Calculated properties

At the r2SCAN level, substitutional Mg on Si sites at the (131) twin boundary in C54 TiSi2 (solute loading 1.37 atoms nm⁻², a the shortest axis, c the longest) shows a shortest Mg-Si distance of 2.62 Å, a shortest Mg-Ti distance of 2.80 Å, a Bader charge of the Mg solute of 1.55 e and an expansion normal to the boundary, relative to the clean one of 0.10 Å.